diffusion of the interstitial C in bulk C54 TiSi2 | r²SCAN+rVV10 (remark: the same calculation in r2SCAN missed its lab check) | migration energy (E$_m$) 0.99 eV
NbAl3 [I4/mmm], Ta migration by the vacancy mechanism, on Al's site, paired with a vacancy of Al | r2SCAN (remark: not checked against measurements; an upper bound; activation energies built on it missed their lab check) | E$_m$ in the (001) plane 1.42 eV | upper limit on the migration energy for diffusion in all three dimensions 1.91 eV | peak energy of the highest impurity–vacancy exchange step, measured from the most strongly bound impurity–vacancy pair 1.16 eV
TiC [Fm$\bar{3}$m, cubic], K diffusion by exchange with a vacancy, on Ti's site, paired with a vacancy of Ti | r2SCAN (remark: not checked against measurements; an upper bound; a lower path may be missing; activation energies built on it missed their lab check) | activation energy for migration in three dimensions 4.91 eV | peak energy of the highest impurity–vacancy exchange step, measured from the most strongly bound impurity–vacancy pair 1.24 eV
diffusion of the interstitial C along the Σ7 (321)[-111] symmetric tilt grain boundary in CsCl-type RuAl | RPBE (remark: not checked against measurements) | migration barrier along [$\bar{1}$11] 1.58 eV | migration barrier along [1$\bar{4}$5] 2.16 eV | minimum migration barrier over directions, relative to the bulk value 0.03 eV | migration barrier in the easiest direction minus the bulk's, plus the segregation energy -1.12 eV
Ta$_2$C [P$\bar{3}$m1, trigonal], diffusion of interstitial Li | r2SCAN (remark: not checked against measurements) | E$_m$ in the (001) plane 2.55 eV | upper limit on the migration energy for diffusion in all three dimensions 3.48 eV | formation energy of the highest transition state for Li migration, referenced to bulk Li 6.28 eV
Ta2N [P-31m], Rh migration by the interstitial mechanism | RPBE on r²SCAN geometries (remark: not checked against measurements; a lower, disordered structure isn't counted) | E$_m$ in the (001) plane 1.25 eV | activation energy for migration in three dimensions 2.23 eV | formation energy of the highest transition state for Rh migration, referenced to bulk Rh 6.66 eV
Nb vacancies on Si-terminated NbSi$_2$(10$\bar{1}$2) (C40 structure), ideal cut, lowest-energy termination | RPBE (remark: the same calculation in r2SCAN missed its lab check on pure metals' adatoms; a lower path may exist; may depend on the cell's size; uses lower magnetic states in which it wasn't relaxed; this ideal face wouldn't be stable in equilibrium) | migration barrier along [010] 3.32 eV | sum of formation and migration energies for diffusion along [010], stoichiometric composition at 300 °C 4.41 eV | energy barrier to migration at right angles to [010] 3.31 eV | diffusion activation energy Q = E$_f$ + E$_m$ across [010], stoichiometric crystal at 300 °C 4.41 eV
WSi$_2$ [I4/mmm, tetragonal], diffusion of interstitial Nb | optB86b-vdW on r²SCAN geometries (remark: not checked against measurements) | E$_m$ in the (001) plane 1.87 eV | upper limit on the migration energy for diffusion in all three dimensions 3.55 eV | relative energy of the true interstitial configuration, referenced to the most stable configuration with the atom on a host site 0.60 eV | interstitial migration energy E$_m$ along a path that never takes a substitutional site 1.35 eV
diffusion of the interstitial H along the Σ7 (321)[-111] symmetric tilt grain boundary in CsCl-type NiAl | r2SCAN (remark: not checked against measurements) | migration barrier along [$\bar{1}$11] 0.41 eV | migration barrier along [1$\bar{4}$5] 0.82 eV | minimum migration barrier over directions, relative to the bulk value -0.15 eV | migration barrier in the easiest direction minus the bulk's, plus the segregation energy -0.68 eV
HfB$_2$ [P6/mmm, hexagonal], Pt diffusion by exchange with a vacancy, on Hf's site, paired with a vacancy of Hf | RPBE on r²SCAN geometries (remark: not checked against measurements; an upper bound; activation energies built on it missed their lab check) | E$_m$ in the (001) plane 4.65 eV | upper limit on the migration energy for diffusion in all three dimensions 8.11 eV | peak energy of the highest impurity–vacancy exchange step, measured from the most strongly bound impurity–vacancy pair 1.01 eV
Mo$_2$C [Pbcn, orthorhombic], Rh diffusion by exchange with a vacancy, on Mo's site, paired with a vacancy of Mo, axes a < c < b | r2SCAN (remark: not checked against measurements; activation energies built on it missed their lab check) | migration energy along [001] 2.78 eV | upper limit of the migration energy within the (010) plane 2.91 eV | upper limit on the migration energy for diffusion in all three dimensions 2.98 eV
Ta [P42/mnm], Fe migration by the interstitial mechanism | optB86b-vdW on r²SCAN geometries (remark: not checked against measurements; activation energies built on it missed their lab check) | activation energy for migration in three dimensions 1.26 eV
diffusion of the Si self-interstitial along the coincidence interface of tetragonal MoSi2(110) with TiN(001), matched at 6:12 surface cells, rotated by 1.7°, TiN strained by 2.7% and -3.8% | r2SCAN (remark: this method missed its lab check; an idealized interface) | migration barrier along [$\bar{1}$11] 1.14 eV | E$_a$ for in-plane migration perpendicular to [$\bar{1}$11] 1.14 eV | minimum migration barrier over directions, relative to the bulk value 0.72 eV | migration barrier in the easiest direction minus the bulk's, plus the segregation energy -2.97 eV
RuSi [Pm$\bar{3}$m, cubic], Pd diffusion by exchange with a vacancy, on Ru's site, paired with a vacancy of Ru | optB86b-vdW on r²SCAN geometries (remark: not checked against measurements; an upper bound; activation energies built on it missed their lab check) | activation energy for migration in three dimensions 3.66 eV | peak energy of the highest impurity–vacancy exchange step, measured from the most strongly bound impurity–vacancy pair 2.12 eV
Ti$_5$Si$_3$ [P6$_3$/mcm, hexagonal], Os diffusion by exchange with a vacancy, on Ti's site, paired with a vacancy of Ti | optB86b-vdW on r²SCAN geometries (remark: not checked against measurements; activation energies built on it missed their lab check) | migration energy along [001] 3.09 eV | upper limit on the migration energy for diffusion in all three dimensions 3.66 eV | peak energy of the highest impurity–vacancy exchange step, measured from the most strongly bound impurity–vacancy pair 3.09 eV
BN [F$\bar{4}$3m, cubic], diffusion of interstitial Ta, path: the lowest for long-range travel, charge +2 | PBEsol (remark: not checked against measurements) | barrier height for migration 2.10 eV | volume of migration, defined as +∂E$_m$/∂p 0.8 Å3 | biaxial strain sensitivity of the activation energy for migration, (001) plane, tension positive, signed minimum over orientations -54 meV/% | rate of change of the diffusion barrier with equibiaxial tensile strain in the (001) plane, highest value over orientations -7 meV/% | minimum strain derivative of the migration barrier over orientations, uniaxial stress along [110] (tensile strain positive) -179 meV/% | max. dE_m/dε over orientations (uniaxial stress ∥ [110], tensile ε > 0) 142 meV/%